Cr2IrNb3O12 (I41md) | r2SCAN+U | shear modulus 97 GPa | Young's modulus 255 GPa
high-temperature hexagonal Al2BaO4 | r2SCAN meta-GGA | shear modulus 40 GPa | Young's modulus 105 GPa
CoCu4Ge (P21/m) | r2SCAN meta-GGA | shear modulus 48 GPa | Young's modulus 128 GPa
CoHPO3·H2O (Ama2, orthorhombic) | r2SCAN+U+rVV10 | shear modulus 11 GPa | Young's modulus 29 GPa
Al7Te8I5 (P1, triclinic) | r2SCAN+rVV10 | shear modulus 14 GPa | Young's modulus 34 GPa
KBa2Mg2Mn3As5 (P4/nmm) | r2SCAN+rVV10 | shear modulus 26 GPa | Young's modulus 66 GPa
Ti4ScN4 (C2/m, monoclinic) | r2SCAN meta-GGA | shear modulus 146 GPa | Young's modulus 360 GPa
Sc2CI2 (P-3m1, trigonal) | r2SCAN+rVV10 | shear modulus 27 GPa | Young's modulus 66 GPa
RhTa (P4/mmm, tetragonal) | r2SCAN meta-GGA | shear modulus 88 GPa | Young's modulus 238 GPa
Ti7HfN8 (Fm-3m, cubic) | r2SCAN meta-GGA | shear modulus 194 GPa | Young's modulus 477 GPa
W5RuOsIr5 (P2/m) | r2SCAN meta-GGA | shear modulus 203 GPa | Young's modulus 513 GPa
Mo3GaSi5 (Fmm2) | r2SCAN meta-GGA | shear modulus 158 GPa | Young's modulus 379 GPa
ScSF (P42/mmc, tetragonal) | r2SCAN meta-GGA | shear modulus 50 GPa | Young's modulus 128 GPa
Mg4Se3S (Pm-3m) | r2SCAN+rVV10 | shear modulus 50 GPa | Young's modulus 122 GPa
Mo3Ga3Ge2As (C2) | r2SCAN+rVV10 | shear modulus 125 GPa | Young's modulus 304 GPa
LuY9Co8Al6 (Pm) | r2SCAN meta-GGA | shear modulus 36 GPa | Young's modulus 93 GPa